RbCdYCl₆ (P312, no. 149); GGA-PBEsol; bulk elastic modulus: 15 GPa
LaTiSiGe2 (I-4m2); GGA-PBEsol; bulk elastic modulus: 92 GPa
CsRbSe (F4̄3m, no. 216); BEEF-vdW; bulk elastic modulus: 12 GPa
Al3In3P4As2 (P3m1); r²SCAN; bulk elastic modulus: 75 GPa
Rh4Ni2AlIn5 (I4/mmm); GGA-PBEsol; bulk elastic modulus: 166 GPa
Ca₂Pd₃Ga (R3̄m, no. 166); HSE; bulk elastic modulus: 87 GPa
CaAl₂P₂ (R3̄m, no. 166); PET-OMAD-S (machine-learned potential); bulk elastic modulus: 68 GPa
ordered Na₀.₅Li₁.₅Se (P4̄m2, no. 115); PBEsol+D3; bulk elastic modulus: 36 GPa